Task: estimate the DFT-r2SCAN result for ordered ZnS₀.₆₂₅Se₀.₃₇₅ (space group P3m1) (+1% uniaxial strain parallel to [11̄00]).
Answer: mean electron mass 0.17 electron masses

Q: What does DFT-r2SCAN give for barium lanthanum tantalum oxide (Ba₂LaTaO₆) (space group R3̄)?
A: The mean electron mass is 0.81 electron masses.

Q: What does DFT-PBEsol give for platinum zinc oxide (Pt₃ZnO₆) (space group Cmmm) (remark: doubtful)?
A: The mean electron mass is 1.40 electron masses.

Task: estimate the DFT-PBEsol result for strontium calcium fluoride (Sr₂CaF₆) (space group Immm) (under 10 GPa pressure).
Answer: mean electron mass 0.52 electron masses

Q: What does DFT (LDA) give for titanium orthosilicate (TiSiO₄) (space group Cmmm)?
A: The mean electron mass is 0.82 electron masses.

Q: What does DFT-PBEsol give for LaSnAlTiO₆ (space group F4̄3m)?
A: The mean electron mass is 1.35 electron masses.

Task: estimate the DFT-PBE result for zinc mercury sulfide (Zn₂HgS₃) (space group P3m1).
Answer: mean electron mass 0.11 electron masses

Task: estimate the DFT-r2SCAN result for 3R-ScAgO₂.
Answer: mean electron mass 0.59 electron masses

Task: estimate the DFT-PBE result for rubidium tin oxide (Rb₄SnO₄) (space group P1̄) (+2% uniaxial strain parallel to [100]).
Answer: mean electron mass 0.40 electron masses

Task: estimate the PBE+D3(BJ) result for MgGeO₂ (space group P4mm).
Answer: mean electron mass 0.76 electron masses

Q: What does DFT-PBE give for zirconium orthogermanate (ZrGeO₄) (space group P4/nbm)?
A: The mean electron mass is 1.08 electron masses.

Task: estimate the PBE+D3 result for Ge3Si3N8 (space group P-6) (+3% biaxial strain in the (0001) plane, other dimensions held).
Answer: mean electron mass 0.36 electron masses

Q: What does DFT (LDA) give for trilithium arsenide (Li₃As) (space group P6/mmm)?
A: The mean electron mass is 0.36 electron masses.

Q: What does DFT-r2SCAN give for hexagonal GST-225 (space group P3̄m1) (remark: doubtful: the gap is so narrow that the bands may be inverted)?
A: The mean electron mass is 0.05 electron masses.

Task: estimate the DFT-PBEsol result for tristrontium tungstate (Sr₃WO₆) (space group R3̄).
Answer: mean electron mass 1.28 electron masses

Q: What does DFT (LDA) give for Y2NAs (space group P3m1)?
A: The mean electron mass is 0.31 electron masses.

Q: What does r2SCAN+D3(BJ) give for beta-lutetium orthoborate?
A: The mean electron mass is 0.47 electron masses.

Q: What does DFT-PBE give for NbNO (space group I4₁md)?
A: The mean electron mass is 0.40 electron masses.

Task: estimate the DFT-PBEsol result for CSi₅N₈ (space group I4̄) (-1% uniaxial strain parallel to [001]).
Answer: mean electron mass 0.55 electron masses

Task: estimate the DFT-PBEsol result for CdZnSiO4 (space group Imma).
Answer: mean electron mass 0.25 electron masses

Q: What does DFT-PBEsol give for Na2CrO4 (space group Cmcm) (remark: doubtful)?
A: The mean electron mass is 3.91 electron masses.

Task: estimate the DFT-PBEsol result for zinc-blende Si₀.₅Ge₀.₅ (+2% uniaxial deformation along [111], cell otherwise fixed) (remark: doubtful: the k-points may have missed a band edge, or a crossing of bands).
Answer: mean electron mass 0.28 electron masses

Q: What does rVV10 give for glaserite-type K₁.₅Na₀.₅SeO₄ (space group P3̄m1)?
A: The mean electron mass is 0.52 electron masses.

Q: What does DFT-PBEsol give for scandium orthoaluminate (ScAlO₃) (space group Imma)?
A: The mean electron mass is 1.53 electron masses.